First-principles data

compound & space group & system & functional & remark & engineering shear strain at peak shear stress [%] \\
\hline
Ru & #225 & shear plane (001), shear direction [110], remaining stresses zero & RPBE & not checked against measurements; in r2SCAN an instability sets in before the peak & 21 \\